[LDA] bilayer of H-MoSTe (S-Mo-Te from the bottom) midway between AbA BcB and AbA CaC stacking, stacking sequence read from the bottom up, capital letters denote anions (remark: not checked against measurements; rough, as the gap is nearly or fully closed): total energy relative to the AbA BcB configuration = 34.88 meV per unit cell, spacing of the atomic planes bounding the van der Waals gap = 3.230 Å, potential step (top vacuum minus bottom vacuum) = 2518.5 mV